Calculations on a free-standing 2 nm diameter [110] nanowire of WSi2 (I4/mmm) (106 atoms per repeat, as W36Si70) with PBEsol on rescaled r2SCAN geometries yield an electronic density of states at the Fermi energy, N(EF) of 0.482 states/(eV atom).

Calculations on S randomly substituted for Si in orthorhombic NiSi (Pnma, no. 62) (12.0 defects per 100 lattice sites, i.e. 24% of the Si sublattice) with PBEsol yield a crystallographic density Dx of 6.03 g/cm³ and a volume dilatation referred to a perfect lattice of as many sites (uncertain by no less than 0.5 percentage points) of 2.1 %.

Calculations on an O atom (bonded to 1 In, 1 Ga and 2 Zn; 2.79 Å from the defect) at an O vacancy holding one H (charge -1; as H on metal; the missing O was bonded to 1 In, 1 Ga and 1 Zn; nearest metals Zn at 1.7 Å, In at 2.0 Å, Ga at 2.6 Å, Ga at 3.4 Å and Ga at 3.6 Å) in InGaZnO4 quenched into the amorphous state at 3 K ps⁻¹ with LAK on r2SCAN geometries (remark: such values missed their lab check; a learned potential made the glass; metals trap two of the electrons, and in HSE06 such forms are almost never as stable as charge +1) yield a ¹⁷O C_Q of 1.55 MHz.

With ωB97M-V/SMD//B3LYP-D4, we obtain for the first intermediate in the aqueous cleavage of the Si-Ge bond of Si(GeH3)(OH)2-GeH3 (a cluster model of SiGe) by HF (4 further explicit waters, etchant at 1 mol/L, associative path; at this point: adduct) a Wiberg bond order between the central Si and the leaving Ge of 0.89, an IAO atomic charge at the Si centre of 1.19 e, an IAO charge on the leaving Ge of 0.14 e and a Wiberg bond index of the newly formed Si–F bond of 0.38.

Calculations on an O atom (bonded to 3 Ga; to 4 Ga without the defect; 2.73 Å from the defect) at an O vacancy holding two H (charge +2; as one H on metal and a hydroxyl; the missing O was bonded to 2 In and 1 Ga; nearest metals Ga at 1.9 Å, In at 2.3 Å, In at 2.4 Å, In at 3.4 Å and Ga at 3.5 Å) in amorphous In-Ga oxide (In:Ga = 1:2) with LAK on r2SCAN geometries (remark: such values missed their lab check; a learned potential made the glass; includes a lasting rearrangement of the glass) yield a ¹⁷O C_Q of 2.96 MHz.

With LAK on r2SCAN geometries, we obtain for an O atom (bonded to 2 Ga and 1 Zn; 3.70 Å from the defect) at interstitial H (charge +1; as a hydroxyl; nearest metals Ga at 2.4 Å, Ga at 2.4 Å, Ga at 2.6 Å, Zn at 2.7 Å and Zn at 3.1 Å) in amorphous Ga-Zn oxide (Ga:Zn = 5:1) (remark: such values missed their lab check; a learned potential made the glass) a ¹⁷O C_Q of 3.35 MHz.

Calculations on the gas-phase dissociative ionization e⁻ + Pt(MeCp)Me2(NH2) → Pt(MeCp)Me(NH2) + CH3⁺ + 2 e⁻ with ωB97M-V//ωB97X-D3(BJ) (remark: not checked against measurements) yield a thermochemical reaction threshold ΔE(0 K) of 11.61 eV.

Calculations on an O atom (bonded to 2 In and 2 Ga; to 1 In and 2 Ga without the defect; 2.90 Å from the defect) at interstitial H (charge -1; as a hydroxyl; nearest metals Ga at 2.4 Å, Ga at 2.6 Å, Ga at 2.6 Å, In at 2.7 Å and In at 3.4 Å) in amorphous In-Ga-O with In:Ga = 1:1 with r2SCAN (remark: such values missed their lab check; a learned potential made the glass; metals trap two of the electrons, and in HSE06 such forms are almost never as stable as charge +1) yield a ¹⁷O C_Q of -3.28 MHz and an EFG asymmetry parameter η of 0.65.